First-principles data

crystal  system  theory  remark  result
bare tungsten(110)  reaction NMe3 → C3H8N* + H* (by C-H scission; NMe3 = trimethylamine), 1.13 nm² cell  optB88-vdW//r²SCAN+rVV10  r2SCAN+rVV10 missed its lab check on barriers  activation barrier (from the adsorbed state) 0.66 eV; transition-state energy (relative to the separated reactants) -0.60 eV
amorphous Si3N4 with 4.3 NH2 and 4.3 NH per nm²  reaction [C2H3O2]* + Mo(C6H6)2 → [C2H3O2]Mo(C6H6)* + C6H6 at a full inhibitor layer of acetic acid (bound by AcOH + NH2* → C2H3O2* + NH3; 4.3 per nm²), less one molecule per cell,, 1.16 nm² cell  r²SCAN+rVV10  not checked against measurements; from a constrained structure, not a true saddle; its edge-sharing tetrahedra may be unusually reactive; one patch of a glass that a learned potential made; the slab has a lower form; the true top may be higher  activation barrier (from the adsorbed state) 0.70 eV
otherwise hydrogen-covered silicon (001)-(2×1) surface with SB steps in the rebonded configuration  reaction SiCl2(g) → SiCl2* (addition to dangling bonds; the Si atom bridges the two sites) at the two atoms of the upper terrace's last dimer (bare Si and bare Si), 4.73 nm² cell  r²SCAN+rVV10  this method missed its lab check on barriers; no saddle was found  activation barrier (from the start of the path) 0.00 eV
Ge(100)-(2×1) with H-Ge-Ge-H surface dimers  reaction Ge-H* + SiMe3(NMe2) → Ge-NMe2* + SiHMe3 (ligand's swap with surface hydrogen), 1.28 nm² cell  RPBE//r²SCAN+rVV10  not checked against measurements  activation barrier (from the adsorbed state) 2.10 eV; transition-state energy (relative to the separated reactants) 2.41 eV; reverse barrier (from the adsorbed products) 1.55 eV; overall barrier (largest rise from any state to a later one, desorption included) 2.41 eV
methylated amorphous SiO₂ as a model for SiOCH, with 2.8 Si–CH₃ nm⁻² and 1.4 OH nm⁻²  reaction Mo(CO)6 → Mo(CO)5* + CO, 1.45 nm² cell  HSE06-D3(BJ)//r²SCAN+rVV10  r2SCAN+rVV10 missed its lab check on barriers; one patch of a glass that a learned potential made; the slab may have a lower form  activation barrier (from the adsorbed state) 1.35 eV; transition-state energy (relative to the separated reactants) 0.64 eV
H-passivated Ge(001)-(2×1)  reaction Si (second layer) + Ge (top layer) → Si (top layer) + Ge (second layer) (direct exchange between the top two layers; the two bonded atoms swap places directly, with no adatom or vacancy to help), 2.56 nm² cell  RPBE//r²SCAN+rVV10  not checked against measurements  activation barrier 2.56 eV; reverse barrier 2.68 eV
amorphous HfO₂ with 6.7 OH/nm²  reaction C3H9OSi* + H2O → C3H10OSi + OH* at a full inhibitor layer of (dimethylamino)trimethylsilane (bound by SiMe3(NMe2) + H* → SiC3H9* + C2H7N; 2.5 per nm²), 1.19 nm² cell  r²SCAN+rVV10  this method missed its lab check on layers' densities and losses; one patch of a glass that a learned potential made  activation barrier (from the adsorbed state) 1.08 eV; transition-state energy (relative to the separated reactants) 0.07 eV; reaction energy (from the separated reactants to the adsorbed products) -0.19 eV; reaction energy (from the separated reactants to the separated products) 0.47 eV; desorption energy of the gaseous product 0.66 eV
a-WO₃ with 4.1 OH/nm² (W native oxide model)  reaction hexyne → C6H9* + H* (by C-H scission; hexyne = 3-hexyne), 1.46 nm² cell  optB88-vdW//r²SCAN+rVV10  r2SCAN+rVV10 missed its lab check on barriers; a lower path may exist; a spin crossing wasn't calculated; its electronic state is in doubt; one patch of a glass that a learned potential made  activation barrier (from the adsorbed state) 2.01 eV; transition-state energy (relative to the separated reactants) 0.97 eV
stepped 4H-SiC(0001) surface with bilayer steps, H-terminated except at the reaction site  reaction PH2* → PH* + H* (decomposition of an adsorbed fragment; the group's H moves to a surface C atom that is two bonds from its site) at two neighbouring atoms of a step's edge (C-PH2 and bare C), 2.62 nm² cell  ωB97M-V//r²SCAN+rVV10 with a CCSD(T) cluster correction  r2SCAN+rVV10 missed its lab check on barriers  activation barrier (from the start of the path) 0.69 eV; reverse barrier 1.79 eV
pristine TiN(100)  reaction [C4H9S]* + Mo(PhEt)2 → [C4H9S]Mo(PhEt)* + PhEt (Mo(PhEt)2 = bis(ethylbenzene)molybdenum) at a full inhibitor layer of butanethiol (bound by BuSH → C4H9S* + ½ H2; 5.6 per nm²), less one molecule per cell,, 1.78 nm² cell  optB88-vdW//r²SCAN+rVV10  not checked against measurements; from a constrained structure, not a true saddle; its electronic state is in doubt; the reference layer relaxed to a lower form  activation barrier (from the adsorbed state) 3.59 eV
biaxially strained (−3.0%) clean Si(001)-(2×1)  reaction Bi (second layer) + Si (top layer) → Bi (top layer) + Si (second layer) (direct exchange between the top two layers; the two bonded atoms swap places directly, with no adatom or vacancy to help), 2.22 nm² cell  rev-vdW-DF2//r²SCAN+rVV10  not checked against measurements  activation barrier (from an intermediate) 0.45 eV; reverse barrier 1.72 eV
clean TiSi₂(001) with the C54 structure  reaction [C5H4N]* + MoO2Cl2 → Cl* + [C5H4N]MoO2Cl* at a full inhibitor layer of pyridine (bound by pyridine → C5H4N* + H*; 3.8 per nm²), 1.57 nm² cell  optB88-vdW//r²SCAN+rVV10  not checked against measurements; from a constrained structure, not a true saddle; the adsorbed precursor is ionized, so this holds only at about one per cell; the slab has a lower form  activation barrier (from the adsorbed state) 1.14 eV
bare (0001) surface of α-Al₂O₃  etch step *Al + *OH + HF(g) → *Al-F + H2O(g) (HF turning OH into H2O; once the site has reacted with 1 HF), 1.37 nm² cell  ωB97M-V//r²SCAN+rVV10  not checked against measurements; a barrierless path may exist; a higher saddle may lie on the way; a lower path may exist; a surface atom is also pulled from its site; the saddle covers only a later part of the step  activation barrier (from the adsorbed state) 2.04 eV; transition-state energy (relative to the separated reactants) 1.37 eV
clean Si(001)-2×1, strained by −3.0% in its plane, with its top layer of P  reaction 2 P (top layer) → P2(g) + a dimer vacancy (desorption of a group V dimer) at the two atoms of one dimer (bare P and bare P), 2.22 nm² cell  rev-vdW-DF2//r²SCAN+rVV10  not checked against measurements; for the first to leave a perfect terrace; no saddle was found  activation barrier 6.01 eV
hydroxylated wz-ZnO(0001) with 5.6 bridging OH per nm²  reaction OH* + aniline → NHPh* + H2O (surface group's replacement), 1.08 nm² cell  rev-vdW-DF2//r²SCAN+rVV10  not checked against measurements; a more strongly bound state lies off this path; the polar slab has an unscreened field; the product isn't quite the equation's  activation barrier (from the adsorbed state) 0.32 eV; overall barrier (largest rise from any state to a later one, desorption included) 1.65 eV
bare r-TiO₂(110) (r = rutile)  etch step CH3Cl(g) → CH3 (on 1 O) + Cl (on 1 Ti) (CH3Cl breaking its C-Cl bond), 1.15 nm² cell  HSE06-D3(BJ)//r²SCAN+rVV10  not checked against measurements; sensitive to the slab's thickness  activation barrier (from the adsorbed state) 1.87 eV; transition-state energy (relative to the separated reactants) 1.14 eV; reverse barrier 2.57 eV; overall barrier (largest rise from any state to a later one) 1.87 eV
bare Mo(110)  reaction MoOCl4 → MoCl4* + O* at a full inhibitor layer of butanal (bound by butanal → C4H7O* + ½ H2; 5.9 per nm²), 1.54 nm² cell  r²SCAN+rVV10  not checked against measurements; an unconfirmed saddle; its electronic state is in doubt; the adsorbed precursor is ionized, so this holds only at about one per cell  activation barrier (from the adsorbed state) 1.90 eV
strained Si₀.₂₅Ge₀.₇₅(001)-(2×1):H, lattice-matched in plane to Si (−3.0%), with the reaction site excluded from the H coverage  reaction SiHCl3(g) → SiHCl2* + Cl* (dissociative adsorption) at the two atoms of one dimer (bare Si and bare Si), 2.36 nm² cell  RPBE//r²SCAN+rVV10  r2SCAN+rVV10 missed its lab check on barriers; a barrierless path may exist; one random arrangement of the alloy  activation barrier (from the adsorbed state) 0.16 eV; transition-state energy (relative to the separated reactants) 0.49 eV; reverse barrier 1.97 eV; overall barrier (largest rise from any state to a later one) 0.49 eV
0.25 ML O(hcp)/Ru(0001) in the (2×2) phase  reaction MoO2Cl2 → MoO2Cl* + Cl* (dissociative adsorption), 1.01 nm² cell  r²SCAN+rVV10  this method missed its lab check on barriers; a barrierless path may exist; the path was followed in a higher electronic state  activation barrier (from the adsorbed state) 0.37 eV; transition-state energy (relative to the separated reactants) -2.13 eV; reverse barrier 0.37 eV